Calculated properties

[hybrid DFT (HSE06)] C0.967Sn0.033 [#227], random solid solution: calculated band gap with spin-orbit coupling = 3.58 eV
[DFT (r2SCAN)] hcp holmium, (0001) facet, Ho termination above Ho: work function = 3.6 eV [expt.: Ho (P63/mmc): work function 3.09 eV (thermionic)]
[DFT (r2SCAN)] ZnO, S migration by the interstitial mechanism, wurtzite, charge +2 (remark: this method missed its lab check): migration barrier (within the (0 0 1) plane) = 0.88 eV
[DD-RSH-CAM] cubic Sc2O3 [Ia-3], B on O's site: emission width at 300 K (hole capture at charge +2) = 0.65 eV